First-principles data

DFT (PBEsol) gives Pd2Co8Ni (C2/m) a net magnetic moment μ of 1.35 μ_B/atom. rSCAN predicts that Co2PtPd (Pmmm) has a net magnetic moment μ of 1.24 μ_B/atom. hybrid DFT (HSE06) predicts that ZnV2O4 (I41/amd) (at 2 GPa) has a net magnetic moment μ of 0.00 μ_B/atom. optB86b-vdW gives FePd6Ni (P4/mmm) a net magnetic moment μ of 0.70 μ_B/atom. DFT (r2SCAN) gives UCo2Si2 (Fmmm) a net magnetic moment μ of 0.27 μ_B/atom. rVV10 predicts that FePd3Ni4 (I4/mmm) has a net magnetic moment μ of 0.82 μ_B/atom. Experiment gives unstrained TiFe2Al (phase not stated) a saturation moment per atom of 0.0275 μB (4.2 K). DFT (PBEsol) predicts that TiFe2Al (P4/mmm) ((100) in-plane biaxial strain of -2.25%, no out-of-plane cell relaxation) has a net magnetic moment μ of 0.11 μ_B/atom. DFT (PBEsol) predicts that LaCoNb2O7Br (P4/mmm) (+1.5% (001) biaxial strain) has a net magnetic moment μ of 0.25 μ_B/atom. DFT (LDA) predicts that Hf4Fe3Ir (P4/mmm) has a net magnetic moment μ of 0.09 μ_B/atom. When CoPd (Fm-3m) at ambient pressure is measured, the saturation moment per atom is 1.16 μB (extrapolated to 0 K and infinite field, magnetic induction). PBEsol+SOC gives CoPd (R-3m) (at 6 GPa) a net magnetic moment μ of 1.07 μ_B/atom. DFT (LDA) predicts that Mn2AgSnSe4 (I-42m) has a net magnetic moment μ of 0.00 μ_B/atom. DFT (PBEsol) gives Ba2UMnS6 (Fm-3m) a net magnetic moment μ of 0.50 μ_B/atom.